Simulation summary

Task: estimate the r2SCAN+U result for Cu2ZnO4 [I4_1/amd, No. 141].
Answer: bulk modulus B 99 GPa

Task: estimate the r2SCAN result for Pt2BiS [P4/nmm, No. 129].
Answer: average volume per atom 19.9 Å^3/atom

Q: What does rev-vdW-DF2 give for SF4 (sulfur tetrafluoride) [Fdd2, No. 43]?
A: The average volume per atom is 16.0 Å^3/atom.

Task: estimate the HSE06+MBD-FI result for Tl2CaS2 [R-3m, No. 166] (scheme: MBD-FI, parts: layers).
Answer: E_exf (HSE06+MBD-FI) 18.7 meV Å⁻²